When SrCe₂O₄ (space group Fd3̄m) (start: HSE06) is calculated with DFT (HSE06), the E_g (HSE06 starting point for G₀W₀) is 2.37 eV.
We ran DFT (HSE06) on NiTcAsO₇ (space group P3̄) (start: HSE06) and found that its E_g (HSE06 starting point for G₀W₀) is 4.23 eV.
When nickel selenate (space group Cmcm) (start: HSE06) is calculated with DFT (HSE06), the E_g (HSE06 starting point for G₀W₀) is 4.46 eV.